Calculations on the V2MoO6 (101) surface (space group P4_2/mnm, No. 136) (thickness t = 8.1 Å) with vdW-DF-cx (remark: doubtful: it includes the strain energy of another functional's geometry) yield a surface energy of 1.32 J/m^2.
With r2SCAN, we obtain for the Ba3Al2Ge2 (100) surface (space group Immm, No. 71) (thickness t = 4.3 Å) an electronic density of states near the Fermi level (within about 0.2 eV) of 1.164 states/eV per atom.